compound; space group; system; theory; remark; isotropic ⁷³Ge hyperfine coupling a [MHz]; axial ⁷³Ge hyperfine coupling b (A∥ = a + 2b) [MHz]
diamond-cubic germanium; -; S_Ge-Si_Ge pair, at the measured lattice, charge +1, spin 1/2, about Cs symmetry, nucleus: Ge with 4 Ge at 2.44 to 2.45 Å, 6.09 Å from the atom with the most spin; PBEsol on HSE06 geometries; the isotropic part lacks core polarization; -10.0; -0.94
cubic yttria; #206; Ge_Y-Ge_Y pair, charge +1, spin 1/2, on the Y site with 6 O at a mean 2.28 Å and the Y site with 6 O at a mean 2.28 Å, about C1 symmetry, nucleus: Ge with 4 O at 1.77 to 1.81 Å, part of the defect, 3.89 Å from the atom with the most spin; r²SCAN on HSE06 geometries; "this charge is never the stable one; the isotropic part lacks core polarization"; -1.13; -0.08
hexagonal lanthana; #164; Ge_La-Si_La pair, charge -1, spin 1/2, about C1 symmetry, nucleus: Ge with 2 O at 1.91 to 1.95 Å, part of the defect and with the most spin; DD-PBE0 on HSE06 geometries; "this charge is never the stable one; the isotropic part lacks core polarization"; 34.7; -26.5
alpha-quartz germania; #152; point defect Al_Ge, charge 0, spin 1/2, about C1 symmetry, nucleus: Ge with 4 O at 1.71 to 1.75 Å, 3.48 Å from the atom with the most spin; PBEsol on HSE06 geometries; "HSE06, which gave the structure, may spread the hole too far; the isotropic part lacks core polarization"; 2.10; -0.06
alpha-Al2O3; R-3c; Ge on Al's site next to Hf on Al's site, charge +1, spin 1/2, about C3 symmetry, nucleus: Ge with 3 O at 1.83 Å, part of the defect and with the most spin; r²SCAN on HSE06 geometries; "this charge is never the stable one; the isotropic part lacks core polarization"; -1080; -12.7
alpha-quartz silica; -; Ge_Si-Na_i pair, charge 0, spin 1/2, about C1 symmetry, nucleus: Ge with 4 O at 1.82 to 1.91 Å, part of the defect and with the most spin; hybrid DFT (HSE06); "this charge is never the stable one; the isotropic part lacks core polarization"; -771; -14.2